formula; space group; method; volume [Å^3/atom]
tetragonal ScCu2GeSi; P4/nmm, No. 129; r2SCAN meta-GGA; 15.0